DFT results

PBEsol run on AgCu₂Mg (P4/mmm, tetragonal) finished: lowest optical phonon at the zone centre (negative if imaginary) = 118.9 cm⁻¹
r²SCAN+rVV10 run on ordered CrSe₁.₅S₀.₅ (Cm, monoclinic) (remark: doubtful: it relaxed to a cell whose proportions differ from the given one's by over 8%) finished: formation energy = -0.56 eV per atom
GW (G₀W₀@r²SCAN) run on Br₃MgPZn₂ (Pm, monoclinic), fixed CdZn₂PBr₃ cell finished: calculated smallest direct gap = 3.494 eV
PBEsol run on HgSnTe₄Zn₂ (C2/m, monoclinic) finished: elastic Debye temperature = 207.1 K
HSE06 run on CuS₃ScSn (Cmc2₁, orthorhombic) finished: lattice constant a = 3.813 Å, lattice constant b = 13.05 Å, lattice constant c = 9.896 Å, density = 4.363 g/cm³, mean distance to the nearest neighbour = 2.407 Å, mean distance from Cu to its 4 nearest neighbours = 2.332 Å
r²SCAN+D3(BJ) run on S₃Se₅ (P1, triclinic) finished: electron effective mass = 0.68 electron masses
r2SCAN run on AlCdInSe₃Te (P1, triclinic) (remark: without LO-TO splitting) finished: highest zone-center phonon = 356 cm⁻¹
r²SCAN+rVV10+SOC run on SrGeBr6 (Fm-3m) finished: formation energy = -1.20 eV per atom
PBEsol run on Cu2PdZn3 (P4/mmm) finished: formation energy = -0.25 eV per atom
CHGNet 0.3.0 (machine-learned potential) run on ordered Cd₀.₂₅Zn₀.₇₅Se (P-4m2, tetragonal), (110)-plane biaxial strain: -1.5% finished: lowest optical phonon at the zone centre (negative if imaginary) = 22.57 cm⁻¹
MACE-MPA-0 (machine-learned potential) run on Al₆Ti₂Y (P6/mmm, hexagonal) (remark: without LO-TO splitting) finished: highest zone-center phonon = 438 cm⁻¹
HSE06 run on ordered Cs₀.₅Rb₀.₅NaCdO₂ (Cm, monoclinic) finished: calculated band gap = 2.39 eV